{"formula": "CuPd2Mg4", "sg": "R-3m", "xc": "r2SCAN meta-GGA", "real part of the dielectric function at 633 nm": -17, "ε_2 at 633 nm": 7.9}
{"formula": "Pd6PtCu5", "sg": "P2/m", "xc": "r2SCAN meta-GGA", "real part of the dielectric function at 633 nm": -12, "ε_2 at 633 nm": 18}